First-principles data

Within HSE06, tetragonal AgAlSiS4 [I-4] is found to have a computed band-gap energy of 4.03 eV.